DFT results

When Pb<sub>4</sub>CdS<sub>4</sub>Te [I4/m] is calculated with SG4, the volume is 25.9 Å^3/atom.